According to PBEsol+DMFT, Rh₂PtNi [P4/mmm] has a largest persistent d-electron local moment in the paramagnet of 0.356 Bohr magnetons and a largest instantaneous d-shell moment m_inst of 1.285 Bohr magnetons.
At the MACE-MPA-0 (machine-learned potential) level, a RhAu₈(001) slab [I4/mmm] (6.1 Å thick film) shows a surface energy per unit area of 1.01 J/m².
At the PBEsol level, Pb at the Al position (site 2 of 2) in ZnAl₂Te₄ (zinc aluminum telluride) [I4̄] (sublattice concentration 1/10) shows a substitutional energy of 1.39 eV.
At the TM level, Hf substituting for Ti in TiV [P4/nmm] (1 in 16) (remark: doubtful: it includes the strain energy of another functional's geometry) shows a substitutional energy of 0.13 eV.